Calculated properties

When the initial uptake of bis(ethylcyclopentadienyl)ruthenium after the inhibitor benzotriazole (100 Pa; a full layer wherever it stays) on bare Ru(0001) versus methylated amorphous SiO2 (a model of SiOCH), with 2.8 Si-CH3 and 1.4 OH per nm² (precursor at 10 Pa) is calculated with transition-state theory on r²SCAN+rVV10 (no better than guessing on published processes) (remark: this method missed its lab check on sticking probabilities; first steps on ideal surfaces, not a film's selectivity; one patch of a glass that a learned potential made; the slab may have a lower form; this approach missed its lab check on selectivity; uptake on Ru(0001) may be too high; uptake on SiOCH may be too high), the log10 uptake rate on Ru(0001) minus log10 uptake rate on SiOCH at 250 °C is 18.6 and the log10 uptake rate on Ru(0001) minus log10 uptake rate on SiOCH at 350 °C is 15.6.